* amorphous Ga-Zn oxide (Ga:Zn = 1:5), Ga atom (bonded to 4 O; 2.70 Å from the defect) at an O vacancy (charge +2; the missing O was bonded to 1 Ga and 2 Zn; nearest metals Zn at 2.0 Å, Zn at 2.7 Å, Ga at 2.7 Å, Zn at 2.8 Å and Zn at 3.0 Å): HSE06 on r2SCAN geometries (remark: such values missed their lab check; a learned potential made the glass; includes a lasting rearrangement of the glass) quadrupole coupling C_Q of ⁷¹Ga 27.2 MHz
* amorphous SiO2 with 4.1 OH per nm², P atom (in ClOP; bonded to O and Cl, and to 2 O of the surface) of the adsorbed product of the step O-H* + O-POCl2* → (O)2POCl* + HCl (earlier: POCl3 binds at O-H and loses Cl as HCl), coverage 0.69 per nm²: HSE06 ΔSCF on r2SCAN+rVV10 geometries (remark: not checked against measurements; one small patch, and a learned potential made the glass; the surface is metastable, as it has a lower form; the product may have lower forms) core-level P 2p3/2 binding-energy shift (relative to P bonded to O and 3 Cl in gaseous POCl3) -0.28 eV
* WN (tungsten mononitride) (Pm-3m), He at an interstitial site (He(i)), p(He) = 1 bar, compound formation neglected: RPBE on rescaled r2SCAN geometries (remark: not checked against measurements) log10 of the solubility in He atoms per host atom (100 °C) -31.8, log10 of the solubility in He atoms per host atom (400 °C) -20.9, log10 of the solubility in He atoms per host atom (800 °C) -15.9
* gas-phase abstraction pathway from SiH2I2 + GeH3 to SiH2I + GeH3I: CCSD(T)//ωB97X-D3(BJ) (remark: the same calculation in ωB97M-V missed its lab check on activation energies; its basis overbinds saddles with such heavy atoms, so the barrier is probably too low) activation enthalpy at 298 K (from separated reactants, doublet path) 23.5 kJ/mol
* monoclinic HfO2 (P21/c), C on O's site next to Zr on Hf's site, charge +1, spin 1/2, on the O site with 3 Hf at a mean 2.08 Å, about C1 symmetry, nucleus: O with 1 C at 1.45 Å, 2 Hf at 2.21 Å and 1 Zr at 2.22 Å, 1.45 Å from the atom with the most spin: r2SCAN on HSE06 geometries (remark: in a test radical the isotropic part was over 25% off the all-electron value) isotropic ¹⁷O hyperfine coupling a -22.0 MHz, axial ¹⁷O hyperfine coupling b (A∥ = a + 2b) -11.4 MHz
* amorphous Ga-Zn oxide (Ga:Zn = 5:1), O atom (bonded to 2 Ga and 1 Zn; 3.32 Å from the defect) at an O vacancy holding one H (charge +1; as H on metal; the missing O was bonded to 3 Ga; nearest metals Ga at 1.6 Å, Ga at 2.0 Å, Ga at 3.0 Å, Ga at 3.1 Å and Zn at 3.3 Å): HSE06 on r2SCAN geometries (remark: such values missed their lab check; a learned potential made the glass; includes a lasting rearrangement of the glass) quadrupole coupling C_Q of ¹⁷O 5.51 MHz
* (-111)-oriented monoclinic ZrO2 after surface hydroxylation (4.5 × 10¹⁴ OH/cm² in bridging sites), surface Zr atom (bonded to 6 O, and to Cl of the adsorbate; 1.7 Å below the adsorbate-free surface's top heavy atom; one of 2 alike) beside intact adsorbed SiCl4, coverage 0.75 × 10¹⁴ cm⁻²: PBEsol ΔSCF on r2SCAN+rVV10 geometries (remark: its lab check passed, but had no case like this; partly dissociated, with a bond stretched by over 18%; its calibration, in a metal, may not carry over; a bond of the surface opens; less sure for a transition metal in a compound) core-level Zr 3d5/2 binding energy (from the vacuum level of the adsorbate-free surface, calibrated to one measured line) 185.95 eV
* O vacancy with added H near the amorphous HfO2/amorphous InGaZnO4 interface, z = 1.1 Å into amorphous HfO2, with z = 0 at interface 1: r2SCAN meta-GGA (remark: one site in one model; the passivant doesn't stay bonded at the defect; this method missed its lab check) harmonic O-H stretch wavenumber (charge state +3) 2568 cm-1, harmonic O-D stretch wavenumber (charge state +3) 1870 cm-1
* LiF(100), ligand transfer F* + AlCl2(CH3) → Cl* + AlFCl(CH3), which hands Cl to a top Li atom (originally bonded to 5 F), 1.18 nm² cell: ωB97M-V//r2SCAN+rVV10 (remark: not checked against measurements) adsorption energy before reaction (negative if bound) -1.61 eV, reaction energy (from the separated reactants to the separated products) 0.02 eV, reaction energy (from the separated reactants to the adsorbed products, before desorption) -1.59 eV, desorption energy of the gaseous product 1.61 eV
* Si (elemental silicon), B on a lattice site neighboring Pt on a lattice site (B(Si)–Pt(Si)), M_tot = 0 μ_B at q = +1, M_tot = 1 μ_B at q = 0: DD-r2SCAN mass-weighted displacement ΔQ between the charge states (+1/0) 1.27 amu^½ Å, largest displacement of an atom between the charge states (+1/0) 0.07 Å
* C2H5* on O-precovered Mo(110), 10.7 O nm⁻², simulation cell of 1.12 nm² in the surface plane: rev-vdW-DF2 (remark: the layer has a lower arrangement that the search missed) shortest bond from adsorbate C to surface Mo 2.28 Å, longest C-H bond length within the adsorbate 1.11 Å, C-C bond length within the adsorbate 1.54 Å
* AlN(10-10) passivated by one NH2 on each outermost Al and one H on each outermost N, after replacing 6.5 NH2 per nm² by Br, reaction NH2(surface) + 1/2 Br2(g) → Br(surface) + 1/2 N2(g) + H2(g), lateral cell area of 0.93 nm²: RPBE//r2SCAN+rVV10 (remark: not checked against measurements) mean reaction energy (from zero up to this coverage) -0.19 eV